hexagonal ZnO (P63mc), threading screw dislocation (TSD), Burgers vector [0001], line along [0001], lowest core structure found, dipole array with cores 19 Å apart by DFT-r2SCAN (remark: not checked against measurements; the double 6 ring is named only for its starting structure) -> d_min(Zn-O) at the core 1.87 Å, longest Zn–O bond length in the core 2.15 Å